First-principles data

We ran ωB97X-D3(BJ) on gaseous La(NH2)(NEtMe)2⁻ (doublet, anion of: amidobis(ethylmethylamido)lanthanum) and found that its zero-point energy is 6.546 eV.
When gaseous Mn(CF3)(CO)4 (name: tetracarbonyl(trifluoromethyl)manganese) is calculated with ωB97X-D3(BJ), the zero-point energy is 1.310 eV.
We ran ωB97X-D3(BJ) on gaseous CuF(hfac) (name: fluoro(hexafluoroacetylacetonato)copper) and found that its zero-point energy is 1.913 eV.
When gaseous SnCl3(hfac) (name: trichloro(hexafluoroacetylacetonato)tin) is calculated with ωB97X-D3(BJ), the zero-point energy is 1.957 eV.
We ran ωB97X-D3(BJ) on gaseous LaPhCl2⁺ (doublet, rearranged, cation of: dichloro(phenyl)lanthanum) and found that its zero-point energy is 2.510 eV.
When gaseous SiCl3(hmds) (name: (bis(trimethylsilyl)amino)trichlorosilane) is calculated with ωB97X-D3(BJ), the zero-point energy is 6.493 eV.